Cu substituting for Si at the coincidence interface of Pnma NiSi(010) with Ta-terminated WC-type TaN(0001) (one solute atom per 1.42 nm², matched at 5:19 surface cells, rotated by 7.4°, TaN strained by 3.5% and -3%) was studied in r2SCAN (remark: not checked against measurements; an idealized interface, with no sites tried inside the TaN; the host has moments that may be an artifact; the conductor would break within itself first), where its surface segregation energy from a substitutional site in bulk NiSi to the TaN fracture surface (negative if favorable) equals -0.61 eV.